HSE06+D3 run on B₁₇PN₁₈ [P-6m2, no. 187] finished: volumetric mass density = 2.14 g/cm^3, energy relative to competing phases = 74 meV atom⁻¹
DFT (r2SCAN) run on Ag₁₅AuHg₃In₅ [P-3m1, no. 164] finished: volumetric mass density = 10.97 g/cm^3, energy relative to competing phases = 48 meV atom⁻¹, cohesion energy = 2.51 eV per atom, density of states at the Fermi level = 0.29 per eV per atom